DFT results

β-Si3N4(0001) with 6.0 NH2 and 6.0 NH per nm², etch step (*N)2(*NH)SiBr + HF(g) + H2O(g) → (*N)2SiBrF···*NH2 + H2O(g) (HF adding across the Si-N back bond (to *NH), with H2O as the proton's relay), 1.50 nm² cell by HSE06-D3(BJ)//r²SCAN+rVV10 with a ωB97M-V cluster correction (remark: not checked against measurements; a proton is already shared or passed in the adsorbed state) -> total adsorption energy of the two co-adsorbed reactants (negative for exothermic adsorption) -1.25 eV